Calculated properties

| Compound | Space group | System | Theory | Remark | Formation energy [eV] |
|---|---|---|---|---|---|
| rhombohedral Cd₆S₅Se | R3 | neutral S-site vacancy (VS) (site 3 of 3), relative to the pure elements, supercell of 24 atoms | PET-MAD-S 1.6+D3(BJ) (machine-learned potential) | - | 3.23 |
| hexagonal Sc₆ZnBi₂ | P6̄2m | neutral antisite Zn on the Bi sublattice (ZnBi), relative to the pure elements, supercell of 27 atoms | r2SCAN meta-GGA | - | 1.73 |
| orthorhombic Nb₂Mo₃Si₁₀ | Fmmm | neutral antisite Si on the Mo sublattice (SiMo) (site 1 of 2), relative to the pure elements, supercell of 45 atoms | HSE06 hybrid DFT | doubtful: it includes the strain energy of another functional's geometry | 4.25 |
| monoclinic Ga₇P₂As₂Sb₃ | Cm | neutral antisite Ga on the As sublattice (GaAs) (site 1 of 2), relative to the pure elements, supercell of 42 atoms | r2SCAN meta-GGA | doubtful | 1.86 |